Calculated properties

[PBEsol] wurtzite AlN co-doped with In (8.33% of cation sites) and Gd (8.33% of cation sites), 0 GPa, one Al40In4Gd4N48 quasirandom supercell, spatially uniform +P to −P switching through P6_3/mmc (remark: the same calculation in r2SCAN+rVV10 missed its lab check; real films switch at far lower fields): intrinsic coercive field from the path's steepest slope (forward) = 28.2 MV/cm, intrinsic coercive field from the path's steepest slope (backward) = 27.8 MV/cm
[LDA] HfO2 (polar orthorhombic Pca2₁) doped with La on 6.25% of the cation sublattice and charge-balanced by vacancies on 1.56% of O sites, Hf30La2O63 SQS (one configuration), (111) film strained biaxially by +2%, collective polarization reversal, o-t-o path (remark: the same calculation in r2SCAN+rVV10 missed its lab check; the tetragonal structure is distorted; real films switch at far lower fields): intrinsic coercive field from the path's steepest slope (forward) = 10.6 MV/cm, intrinsic coercive field from the path's steepest slope (backward) = 7.9 MV/cm
[LDA] polar Pca2₁ orthorhombic ZrO2, (101) film, biaxial strain ε = -2%, uniform switching, tetragonal pathway (remark: the same calculation in r2SCAN+rVV10 missed its lab check; real films switch at far lower fields): intrinsic coercive field from the path's steepest slope (forward) = 10.2 MV/cm, intrinsic coercive field from the path's steepest slope (backward) = 10.2 MV/cm
[r2SCAN] Sn-substituted Pca2₁ ZrO2, 6.25% of cation sites, Zr30Sn2O64 SQS (one configuration), (001) film strained biaxially by -2%, collective polarization reversal, o-t-o path (remark: the same calculation in r2SCAN+rVV10 missed its lab check; real films switch at far lower fields): intrinsic coercive field from the path's steepest slope (forward) = 10.4 MV/cm, intrinsic coercive field from the path's steepest slope (backward) = 11.8 MV/cm
[r²SCAN+rVV10] HfO2 (polar orthorhombic, No. 29) doped with Y and V on 6.25% and 6.25% of the cation sites respectively, cell relaxed to zero stress, single Hf28Y2V2O64 SQS, all units switched together via the tetragonal structure (remark: this method missed its lab check; the tetragonal structure is distorted; real films switch at far lower fields): intrinsic coercive field from the path's steepest slope (forward) = 9.7 MV/cm, intrinsic coercive field from the path's steepest slope (backward) = 12.0 MV/cm
[LDA] ZrO2 (polar orthorhombic Pca2₁) doped with Be on 3.12% of the cation sublattice and charge-balanced by vacancies on 1.56% of O sites, (111) thin film, in-plane biaxial strain +2%, one Zr31BeO63 quasirandom supercell, homogeneous ferroelectric switching along the Pbcm path in which O²⁻ penetrates the cation planes (remark: the same calculation in r2SCAN+rVV10 missed its lab check; real films switch at far lower fields): intrinsic coercive field from the path's steepest slope (forward) = 16.6 MV/cm, intrinsic coercive field from the path's steepest slope (backward) = 16.7 MV/cm
[r2SCAN] ZrO2 (polar orthorhombic, No. 29) doped with Sr and W on 6.25% and 6.25% of the cation sites respectively, fully relaxed, one Zr28Sr2W2O64 SQS, uniform shift-across (SA) switching path through Pbcm, O passing through the cation planes (remark: the same calculation in r2SCAN+rVV10 missed its lab check; real films switch at far lower fields): intrinsic coercive field from the path's steepest slope (forward) = 14.7 MV/cm, intrinsic coercive field from the path's steepest slope (backward) = 14.1 MV/cm
[r2SCAN] ZnS in the B4 (wurtzite) structure, stress-free, uniform polarization reversal through the layered hexagonal structure (remark: the same calculation in r2SCAN+rVV10 missed its lab check; real films switch at far lower fields): intrinsic coercive field from the path's steepest slope (forward) = 31.1 MV/cm, intrinsic coercive field from the path's steepest slope (backward) = 31.2 MV/cm